0.463 at.% As-substituted Ge (Fd-3m, impurity density 2.0×10²⁰ cm⁻³), regularly spaced neutral dopants, constrained to the pristine r2SCAN cell, no SO coupling, CBM assigned to the L point
functional: r²SCAN
remark: not checked against measurements
dopant scattering potential for electrons (rms matrix element times cell volume, between states 1.11 Å⁻¹ apart and 0.03 eV from the band edge): 100 eV Å³

glassy HfF₄, reaction Hf(C2H5)2* + F* + C2H6(g) → Hf(C2H5)3* + HF(g) at a top Hf atom (originally bonded to 6 F), 1.39 nm^2 surface supercell
functional: rev-vdW-DF2//r2SCAN+rVV10
remark: not checked against measurements; one site of one small amorphous model
reaction energy of the ligand's uptake: 2.92 eV

amorphous HfO₂ surface bearing 6.7 OH groups per nm², reaction MoO2Cl2 → MoO2Cl* + Cl*, simulation cell cross-section 1.19 nm²
functional: HSE06-D3(BJ)//r2SCAN+rVV10
remark: r2SCAN+rVV10 missed its lab check on barriers; a higher saddle may lie on the way; one patch of a glass that a learned potential made; other bonds change too; the saddle may be that of another motion
activation barrier (from the adsorbed state): 0.03 eV
transition-state energy (relative to the separated reactants): -1.84 eV

clean Mo(110) surface, reaction [C2H5S]* + MoO2Cl2 → Cl* + [C2H5S]MoO2Cl* at a full inhibitor layer of ethanethiol (bound by EtSH → C2H5S* + ½ H2; 5.9 per nm²), surface cell area 1.54 nm², p = 10 Pa
functional: transition-state theory on optB88-vdW//r2SCAN+rVV10
remark: not checked against measurements; from a constrained structure, not a true saddle; its electronic state is in doubt; the adsorbed precursor is ionized, so this holds only at about one per cell; the top may be a constrained point on the way into the layer; with estimated vibrations
log10 of the rate constant of the reaction from the adsorbed state in s⁻¹ (400 °C): 1.6